Formula  Case  Theory  Remark  Initial-state In 1s binding-energy shift (relative to its element's mean in the defect-free film) [eV]  Initial-state In 1s binding-energy shift (relative to the same atom without the defect) [eV]
amorphous In-Zn oxide (In:Zn = 5:1)  In atom (bonded to 6 O; 3.87 Å from the defect) at an O vacancy holding one H (charge +1; as H on metal; the missing O was bonded to 3 In and 1 Zn; nearest metals In at 2.0 Å, Zn at 2.5 Å, In at 2.6 Å, In at 2.8 Å and In at 3.0 Å)  r2SCAN  not checked against measurements; a learned potential made the glass; without the cell's charged background, about 0.2 eV higher per unit of positive charge; with the core hole its sign may differ  -0.02  0.11
amorphous-phase InGaZnO4  In atom (bonded to 5 O; to 6 O without the defect; 2.46 Å from the defect) at an O vacancy holding one H (charge -1; as H on metal; the missing O was bonded to 2 In and 2 Zn; nearest metals In at 2.0 Å, Zn at 2.0 Å, In at 2.5 Å, Zn at 2.8 Å and Ga at 3.6 Å)  r2SCAN  not checked against measurements; a learned potential made the glass; it may ionize in a larger cell; metals trap two of the electrons, and in HSE06 such forms are almost never as stable as charge +1; without the cell's charged background, about 0.2 eV higher per unit of positive charge; with the core hole its sign may differ  -0.04  0.54
a-InGaZnO (In:Ga:Zn = 5:1:3)  In atom (bonded to 6 O; 2.69 Å from the defect) (the lower in shift of 2 such) at interstitial H (charge +1; as a hydroxyl; nearest metals Zn at 2.2 Å, Ga at 2.5 Å, In at 2.7 Å, In at 2.7 Å and In at 2.7 Å)  r2SCAN  not checked against measurements; a learned potential made the glass; the structure isn't a minimum in HSE06; without the cell's charged background, about 0.2 eV higher per unit of positive charge; with the core hole its sign may differ  -0.13  0.28
amorphous InZnO_x (In/Zn = 1/3)  In atom (with a share of the trapped electrons; neighbours O at 2.13, 2.15, 2.27 and 2.35 Å; nearest metal Zn at 2.70 Å; 6.16 Å from the defect) at interstitial H (charge -1; as a hydroxyl; nearest metals Zn at 2.4 Å, In at 2.5 Å, Zn at 2.6 Å, In at 2.6 Å and Zn at 2.8 Å)  r2SCAN  not checked against measurements; a learned potential made the glass; metals trap two of the electrons, and in HSE06 such forms are almost never as stable as charge +1; includes a lasting rearrangement of the glass; without the cell's charged background, about 0.2 eV higher per unit of positive charge; with the core hole its sign may differ  0.12  0.06
a-InGaZnO (In:Ga:Zn = 2:3:1)  In atom (bonded to 6 O; 2.69 Å from the defect) at interstitial H (charge +1; as a hydroxyl; nearest metals In at 2.7 Å, In at 2.8 Å, In at 2.9 Å, In at 2.9 Å and In at 3.0 Å)  r2SCAN  not checked against measurements; a learned potential made the glass; without the cell's charged background, about 0.2 eV higher per unit of positive charge; with the core hole its sign may differ  0.22  0.33
amorphous InGaO_x (In/Ga = 1/1)  In atom (neighbours O at 2.05, 2.10, 2.17, 2.17 and 2.26 Å; nearest metal Ga at 3.27 Å; 2.71 Å from the defect) at interstitial H (charge +1; as a hydroxyl; nearest metals In at 2.7 Å, In at 2.7 Å, In at 2.9 Å, Ga at 2.9 Å and In at 3.0 Å)  r2SCAN  not checked against measurements; a learned potential made the glass; without the cell's charged background, about 0.2 eV higher per unit of positive charge; with the core hole its sign may differ  0.41  0.31
a-InGaZnO (In:Ga:Zn = 1:3:2)  In atom (bonded to 5 O; 3.86 Å from the defect) at an O vacancy holding two H (charge +2; as one H on metal and a hydroxyl; the missing O was bonded to 2 Ga and 1 Zn; nearest metals Ga at 1.7 Å, Zn at 1.9 Å, Ga at 2.5 Å, Ga at 3.1 Å and In at 3.5 Å)  r2SCAN  not checked against measurements; a learned potential made the glass; without the cell's charged background, about 0.2 eV higher per unit of positive charge; with the core hole its sign may differ  0.60  0.20
a-InGaZnO (In:Ga:Zn = 1:1:4)  In atom (bonded to 5 O; 3.44 Å from the defect) at an O vacancy (charge 0; the missing O was bonded to 4 Zn; nearest metals Zn at 1.7 Å, Zn at 1.9 Å, Zn at 1.9 Å, Zn at 3.0 Å and In at 3.4 Å)  r2SCAN  not checked against measurements; a learned potential made the glass; with the core hole its sign may differ  0.03  -0.03
a-InGaZnO (In:Ga:Zn = 4:1:1)  In atom (bonded to 6 O; to 5 O without the defect; 3.80 Å from the defect) at interstitial H (charge +1; as a hydroxyl; nearest metals Zn at 2.4 Å, In at 2.5 Å, In at 2.6 Å, In at 2.7 Å and In at 2.7 Å)  r2SCAN  not checked against measurements; a learned potential made the glass; without the cell's charged background, about 0.2 eV higher per unit of positive charge; with the core hole its sign may differ  0.07  -0.14
amorphous In-Ga-Zn oxide (In:Ga:Zn = 4:2:3)  In atom (bonded to 5 O; 3.74 Å from the defect) at interstitial H (charge -1; as a hydroxyl; nearest metals Zn at 2.5 Å, In at 2.5 Å, In at 2.5 Å, In at 2.7 Å and Zn at 2.9 Å)  r2SCAN  not checked against measurements; a learned potential made the glass; it may ionize in a larger cell; metals trap two of the electrons, and in HSE06 such forms are almost never as stable as charge +1; without the cell's charged background, about 0.2 eV higher per unit of positive charge; with the core hole its sign may differ  0.12  -0.01
amorphous InZnO_x (In/Zn = 1/1)  In atom (bonded to 6 O; 2.66 Å from the defect) at interstitial H (charge -1; as a hydroxyl; nearest metals Zn at 2.0 Å, In at 2.4 Å, In at 2.7 Å, In at 2.7 Å and In at 3.0 Å)  r2SCAN  not checked against measurements; a learned potential made the glass; metals trap two of the electrons, and in HSE06 such forms are almost never as stable as charge +1; without the cell's charged background, about 0.2 eV higher per unit of positive charge; with the core hole its sign may differ  -0.14  0.12
a-InGaZnO (In:Ga:Zn = 2:1:1)  In atom (with a share of the trapped electrons; neighbours O at 2.09, 2.17, 2.18, 2.21 and 2.42 Å; nearest metal Ga at 2.80 Å; 2.01 Å from the defect) at an O vacancy (charge 0; the missing O was bonded to 2 In, 1 Ga and 1 Zn; nearest metals Ga at 1.7 Å, In at 2.0 Å, In at 2.2 Å, Zn at 2.2 Å and Zn at 3.1 Å)  r2SCAN  not checked against measurements; a learned potential made the glass; it may ionize in a larger cell; with the core hole its sign may differ  -0.02  0.35
amorphous In-Ga-Zn oxide (In:Ga:Zn = 2:1:2)  In atom (bonded to 6 O; 2.35 Å from the defect) at an O vacancy (charge +2; the missing O was bonded to 2 In and 1 Zn; nearest metals In at 2.3 Å, In at 2.4 Å, Zn at 2.8 Å, In at 2.8 Å and In at 3.1 Å)  r2SCAN  not checked against measurements; a learned potential made the glass; without the cell's charged background, about 0.2 eV higher per unit of positive charge; with the core hole its sign may differ  0.15  0.14
amorphous In-Ga-Zn oxide (In:Ga:Zn = 10:1:1)  In atom (bonded to 5 O; 3.34 Å from the defect) at an O vacancy holding one H (charge -1; as H on metal; the missing O was bonded to 4 In; nearest metals In at 1.7 Å, In at 1.9 Å, In at 2.2 Å, In at 3.1 Å and In at 3.7 Å)  r2SCAN  not checked against measurements; a learned potential made the glass; it may ionize in a larger cell; metals trap two of the electrons, and in HSE06 such forms are almost never as stable as charge +1; without the cell's charged background, about 0.2 eV higher per unit of positive charge; with the core hole its sign may differ  0.48  -0.01
a-InGaZnO (In:Ga:Zn = 5:1:6)  In atom (bonded to 6 O; 3.88 Å from the defect) at an O vacancy holding one H (charge +1; as H on metal; the missing O was bonded to 1 In and 3 Zn; nearest metals Zn at 1.8 Å, In at 2.1 Å, Zn at 2.4 Å, Zn at 2.4 Å and In at 3.6 Å)  r2SCAN  not checked against measurements; a learned potential made the glass; without the cell's charged background, about 0.2 eV higher per unit of positive charge; with the core hole its sign may differ  0.07  -0.05
amorphous In-Ga-Zn oxide (In:Ga:Zn = 3:1:1)  In atom (bonded to 6 O; 3.14 Å from the defect) at interstitial H (charge -1; as H on metal; nearest metals In at 1.8 Å, Ga at 1.8 Å, In at 3.1 Å, Ga at 3.1 Å and In at 3.4 Å)  r2SCAN  not checked against measurements; a learned potential made the glass; usually not the lowest form at this charge; without the cell's charged background, about 0.2 eV higher per unit of positive charge; with the core hole its sign may differ  -0.13  -0.01
amorphous In-Ga-Zn oxide (In:Ga:Zn = 1:2:1)  In atom (bonded to 5 O; 2.77 Å from the defect) at interstitial H (charge +1; as a hydroxyl; nearest metals Zn at 2.4 Å, Ga at 2.4 Å, In at 2.4 Å, Ga at 2.8 Å and In at 2.8 Å)  r2SCAN  not checked against measurements; a learned potential made the glass; without the cell's charged background, about 0.2 eV higher per unit of positive charge; with the core hole its sign may differ  0.50  0.15
a-InGaZnO (In:Ga:Zn = 2:2:1)  In atom (bonded to 6 O; 2.94 Å from the defect) at interstitial H (charge +1; as a hydroxyl; nearest metals Ga at 2.4 Å, Ga at 2.4 Å, In at 2.9 Å, In at 3.1 Å and Ga at 3.1 Å)  r2SCAN  not checked against measurements; a learned potential made the glass; without the cell's charged background, about 0.2 eV higher per unit of positive charge; with the core hole its sign may differ  -0.13  0.10
amorphous InGaO_x (In/Ga = 3/1)  In atom (bonded to 5 O and 1 H; to 6 O without the defect; 2.06 Å from the defect) at an O vacancy holding one H (charge +1; as H on metal; the missing O was bonded to 1 In and 2 Ga; nearest metals Ga at 1.8 Å, Ga at 2.2 Å, In at 2.3 Å, In at 3.2 Å and Ga at 3.2 Å)  r2SCAN  not checked against measurements; a learned potential made the glass; without the cell's charged background, about 0.2 eV higher per unit of positive charge; with the core hole its sign may differ  -0.16  0.37
amorphous InZnO_x (In/Zn = 2/1)  In atom (with a share of the trapped electrons; neighbours O at 2.14, 2.23, 2.23, 2.26 and 2.48 Å; nearest metal Zn at 3.07 Å; 3.73 Å from the defect) at interstitial H (charge -1; as a hydroxyl; nearest metals Zn at 2.6 Å, In at 2.7 Å, In at 2.8 Å, Zn at 2.9 Å and In at 3.1 Å)  r2SCAN  not checked against measurements; a learned potential made the glass; it may ionize in a larger cell; metals trap two of the electrons, and in HSE06 such forms are almost never as stable as charge +1; without the cell's charged background, about 0.2 eV higher per unit of positive charge; with the core hole its sign may differ  0.31  0.15
amorphous InGaO_x (In/Ga = 2/1)  In atom (bonded to 6 O; 3.98 Å from the defect) at interstitial H (charge -1; as a hydroxyl; nearest metals Ga at 2.4 Å, In at 2.4 Å, Ga at 2.4 Å, In at 2.7 Å and Ga at 2.7 Å)  r2SCAN  not checked against measurements; a learned potential made the glass; the structure isn't a minimum in HSE06; metals trap two of the electrons, and in HSE06 such forms are almost never as stable as charge +1; without the cell's charged background, about 0.2 eV higher per unit of positive charge; with the core hole its sign may differ  -0.06  -0.03
amorphous In-Ga-Zn oxide (In:Ga:Zn = 3:1:2)  In atom (with a share of the trapped electrons; neighbours O at 2.06, 2.07, 2.17, 2.26 and 2.27 Å; nearest metal In at 3.02 Å; 4.7 Å from the defect) at an O vacancy holding one H (charge -1; as H on metal; the missing O was bonded to 2 In, 1 Ga and 1 Zn; nearest metals Zn at 1.9 Å, Ga at 2.0 Å, In at 2.1 Å, In at 2.4 Å and Ga at 3.4 Å)  r2SCAN  not checked against measurements; a learned potential made the glass; it may ionize in a larger cell; metals trap two of the electrons, and in HSE06 such forms are almost never as stable as charge +1; without the cell's charged background, about 0.2 eV higher per unit of positive charge; with the core hole its sign may differ  0.23  0.54
a-InGaZnO (In:Ga:Zn = 3:2:1)  In atom (bonded to 5 O; to 4 O without the defect; 3.06 Å from the defect) at interstitial H (charge +1; as a hydroxyl; nearest metals In at 2.6 Å, Ga at 2.6 Å, In at 2.8 Å, In at 3.1 Å and In at 3.1 Å)  r2SCAN  not checked against measurements; a learned potential made the glass; includes a lasting rearrangement of the glass; without the cell's charged background, about 0.2 eV higher per unit of positive charge; with the core hole its sign may differ  0.18  0.04
amorphous-phase In2O3  In atom (bonded to 5 O; 2.85 Å from the defect) at an O vacancy (charge +2; the missing O was bonded to 4 In; nearest metals In at 2.2 Å, In at 2.5 Å, In at 2.9 Å, In at 3.0 Å and In at 3.6 Å)  r2SCAN  not checked against measurements; a learned potential made the glass; without the cell's charged background, about 0.2 eV higher per unit of positive charge; with the core hole its sign may differ  0.28  0.12